Si₆AsH₃ (space group Cmc2₁)
functional: HSEsol
remark: without LO-TO splitting
highest-frequency Γ mode without LO–TO splitting: 2271 1/cm

Nb₉PS₈ (space group P6̄m2)
functional: r2SCAN meta-GGA
net magnetization: 0.00 μB/atom

Al₂MgSiN₄ (space group Pmn2₁), temperature: 300
functional: r2SCAN meta-GGA
LTC in the direction of easiest heat flow at room temperature from the phonon Boltzmann equation at the r2SCAN level: 105.92 W m-1 K-1
direction-averaged phonon thermal conductivity of the isotopically pure crystal at room temperature from the Boltzmann transport equation with r2SCAN: 106.34 W m-1 K-1
proportion of heat-carrying phonon scattering due to four-phonon interactions in an r2SCAN BTE calculation at room temperature: 2.0 %
thermal-conductivity-weighted median phonon mean free path at room temperature from r2SCAN BTE calculations: 264.3 nm
lattice thermal conductivity along the a axis at room temperature from the Boltzmann transport equation with r2SCAN: 101.34 W m-1 K-1
b-axis lattice thermal conductivity at room temperature from the Boltzmann transport equation with r2SCAN: 98.38 W m-1 K-1

Y2Zn17 (space group R-3m), (01-11) surface
functional: r2SCAN meta-GGA
surface energy σ: 1.26 J m⁻²

HoTlSe₂ (space group R3̄m)
functional: PBEsol, with HSE06's band energies
electron mobility along the c axis of a tetragonal, trigonal or hexagonal crystal: 18 cm² V⁻¹ s⁻¹
electron valley factor: 5.8

Ni3Ge (space group Pmmn), (001) surface, no spin
functional: r2SCAN meta-GGA
surface energy σ: 1.61 J m⁻²

Zr₂MgN₃ (space group Cmmm)
functional: r2SCAN meta-GGA
ρ_calc: 5.95 g/cc
energy above the convex hull of competing phases: 3 meV atom⁻¹
E_coh per atom: 6.32 eV per atom
DOS at EF: 0.16 per eV per atom

FeAlTiO5 (space group Cmc21)
functional: r2SCAN+U
shear modulus G: 87 GPa
elastic modulus (E): 229 GPa

Pt₂BeS₃ (space group I4̄m2)
functional: r2SCAN meta-GGA
ρ_calc: 7.92 g/cc
energy above the convex hull of competing phases: 27 meV atom⁻¹

Bi₂SnCo₃Zr₃Li (space group P3m1), temperature: 900, bands: hse06, carriers: holes, doping: 19
functional: strained cells' levels (r2SCAN, without spin-orbit coupling)
hole deformation potential: 1.9 eV

2H-tungsten diselenide, start: r²SCAN, carriers: electrons
functional: G0W0 from r2SCAN, with spin-orbit coupling where it matters, at 300 K
n-type DOS effective mass md* at the G₀W₀ level: 1.68 m_e

MoO2Cl2 (space group Cmc21)
functional: r2SCAN with independent particles and HSE06's gap, at 589 nm
birefringence at 589 nm (if below the direct band gap): 0.407
index of refraction at λ = 589 nm (if hν is below the direct bandgap): 2.25